{"compound": "In3Ga4P6As", "space_group": "R3m, No. 160", "method": "DFT-HSE06", "formation energy [eV/atom]": -0.39}